Computed values

Crystal & Symmetry & Functional & B0 [GPa] \\
\hline
HfPdGeSi & Pmn2_1, No. 31 & r2SCAN & 131 \\
ordered Al0.25Ga0.75P0.25As0.25Sb0.5 & Pm, No. 6 & SevenNet-0 (machine-learned potential) & 51 \\